Calculations on Zr₅In₄Al (space group P4/mmm) with r²SCAN yield a CIE L* of 73, an a* (CIELAB colour) of 3, a b* (CIELAB color) of 0.00 and a chroma in the CIE L*a*b* colour space of 3.
Calculations on Au5In2Ga (space group P1) with r²SCAN yield a CIE L* of 89, an a* (CIELAB colour) of 1, a b* (CIELAB color) of 1 and a chroma in the CIE L*a*b* colour space of 1.
With r²SCAN, we obtain for SrCaAgSi₃ (space group Fmmm) a CIE L* of 70, an a* (CIELAB colour) of -1, a b* (CIELAB color) of -4 and a chroma in the CIE L*a*b* colour space of 5.
Calculations on Y₂PtGa (space group P4/mmm) with r²SCAN yield a CIE L* of 78, an a* (CIELAB colour) of 3, a b* (CIELAB color) of 8 and a chroma in the CIE L*a*b* colour space of 8.
With r²SCAN, we obtain for Ba₂Pd₆ZnGa (space group C2/m) a CIE L* of 77, an a* (CIELAB colour) of -2, a b* (CIELAB color) of -1 and a chroma in the CIE L*a*b* colour space of 2.
With r²SCAN, we obtain for Hf₃Zr₃NiBi₂ (space group P-62m) a CIE L* of 76, an a* (CIELAB colour) of -2, a b* (CIELAB color) of 6 and a chroma in the CIE L*a*b* colour space of 6.
Calculations on MgAgInSn (space group Cm) with r²SCAN yield a CIE L* of 86, an a* (CIELAB colour) of -2, a b* (CIELAB color) of -1 and a chroma in the CIE L*a*b* colour space of 2.
With r²SCAN, we obtain for ThCr2Si2-type PrCo₂P₂ a CIE L* of 70, an a* (CIELAB colour) of -1, a b* (CIELAB color) of 5 and a chroma in the CIE L*a*b* colour space of 5.
Calculations on VW4Al (space group C2/m) with r²SCAN yield a CIE L* of 79, an a* (CIELAB colour) of 0.00, a b* (CIELAB color) of 1 and a chroma in the CIE L*a*b* colour space of 1.
Calculations on Sc₄MgPdAl₂ (space group R-3m) with r²SCAN yield a CIE L* of 78, an a* (CIELAB colour) of 1, a b* (CIELAB color) of 4 and a chroma in the CIE L*a*b* colour space of 4.
Calculations on HfNbMo (space group I4mm) with r²SCAN yield a CIE L* of 80, an a* (CIELAB colour) of 0.00, a b* (CIELAB color) of 1 and a chroma in the CIE L*a*b* colour space of 1.
With r²SCAN, we obtain for Y6MgZn2 (space group Immm) a CIE L* of 77, an a* (CIELAB colour) of 6, a b* (CIELAB color) of 1 and a chroma in the CIE L*a*b* colour space of 6.
Calculations on Rh2Ga2Ge (space group P-3m1) with r²SCAN yield a CIE L* of 76, an a* (CIELAB colour) of -2, a b* (CIELAB color) of 4 and a chroma in the CIE L*a*b* colour space of 5.
Calculations on LaAuSi3 (space group P2/m) with r²SCAN yield a CIE L* of 78, an a* (CIELAB colour) of 0.00, a b* (CIELAB color) of 0.00 and a chroma in the CIE L*a*b* colour space of 0.00.
With r²SCAN, we obtain for Nb2Cr3Si (space group R-3m) a CIE L* of 82, an a* (CIELAB colour) of -1, a b* (CIELAB color) of 1 and a chroma in the CIE L*a*b* colour space of 2.
Calculations on Sr₂Pt₃AuAl₄ (space group P-4m2) with r²SCAN yield a CIE L* of 86, an a* (CIELAB colour) of 0.00, a b* (CIELAB color) of 5 and a chroma in the CIE L*a*b* colour space of 5.